First-principles data

Q: What does PBEsol on HSE06 geometries give for substitutional mercury on the indium site in bixbyite In2O3 in Ia-3, cubic (charge 0, spin 1/2, on the In site with 6 O at a mean 2.19 Å, about C2 symmetry, nucleus: In with 6 O at 2.11 to 2.22 Å, 4.17 Å from the atom with the most spin, mean of 2 alike) (remark: the isotropic part lacks core polarization)?
A: The ¹¹⁵In isotropic hyperfine constant is -22.2 MHz and the axial hyperfine parameter b for indium-115 (with A∥ = a + 2b) is -0.29 MHz.